Computed values

Compound  Space group  System  Theory  Result  expt.
hexagonal SnCu2Mg  P6_3/mmc  -  DFT (r2SCAN)  calculated band-gap energy 0.00 eV  -
CsInP  C2/m  -  DFT (r2SCAN)  crystal density 4.89 g/cc; energy relative to the most stable decomposition products -45 meV per atom; cohesive energy E_c 2.69 eV per atom  -
pyrochlore tungsten(VI) oxide  -  -  r2SCAN+U  calculated E_g^dir 3.48 eV  WO3 (P21/c): smallest direct gap = 3.5 eV (direct optical gap, photoelectrochemical)
rhombohedral Bi17Te2  R-3m  -  r2SCAN+rVV10  minimum ħω_p over polarizations 1.60 eV; second-largest principal plasma energy ħω_p as a fraction of the largest 0.97; plasmonic quality factor −ε_1/ε_2 at 633 nm 0.58; ⟨ε_2^inter⟩ (λ = 800–2500 nm) 51.0  -
triclinic Si3PON5  P1  -  DFT (r2SCAN)  calculated band-gap energy 5.15 eV  -
tetragonal Ge3SiO8  P-4  -  DFT (r2SCAN)  crystal density 3.32 g/cc; energy relative to the most stable decomposition products 76 meV per atom; cohesive energy E_c 5.26 eV per atom  -
SnBi4As3  R3m  (10-11) surface  DFT (r2SCAN)  E_surf 0.21 J/m2  -
trigonal Ti3Al8N12  P31m  -  DFT (r2SCAN)  enthalpy of formation -1.52 eV per atom  -